crystal & case & method & remark & result \\
\hline
Σ99 (7 7 10)[1-10] symmetric tilt grain boundary in bcc W & - & LAK + Landauer transport & the same calculation in r2SCAN missed its lab check & resistance–area product (RA) 1.48 fΩ m²; electron reflection coefficient R (mean) 52.1 %; Landauer conductance per unit area 0.3511 ×10¹⁵ S/m² \\
vacancy-compensated Li-doped wurtzite Zn0.67Mg0.33O (Li on 4.17% of cation sites, vacancies on 2.08% of O sites) & zero stress, one Zn30Mg16Li2O47 special quasirandom structure (SQS), single-domain & r²SCAN+rVV10 & not checked against measurements & C11 192 GPa; C12 114 GPa; C13 101 GPa; C33 175 GPa; C44 41 GPa \\
O2(a) → 2 O(a) over Ir(111) predosed with O to 9.7 atoms/nm² & surface cell area 1.03 nm² & optB88-vdW//rev-vdW-DF2 & the same calculation in rev-vdW-DF2 missed its lab check on clean surfaces' barriers; the layer rearranges into a higher form than its reference, and a lower one may exist; the barrier may be too high, as the path starts above the reactants' lowest state; the search may have missed a lower arrangement of the layer & transition-state energy relative to the adsorbed reactant 0.36 eV \\
amorphous InGaZnO4 (cooled at 270 K/ps) & O atom (bonded to 1 In and 3 Zn; 3.10 Å from the defect) at interstitial H (charge +1; as a hydroxyl; nearest metals Ga at 2.3 Å, Ga at 2.7 Å, Zn at 2.7 Å, In at 2.8 Å and Zn at 3.0 Å) & HSE06 on r²SCAN geometries & such values missed their lab check; a learned potential made the glass & ¹⁷O quadrupole coupling C_Q (eQV_zz/h) 3.71 MHz \\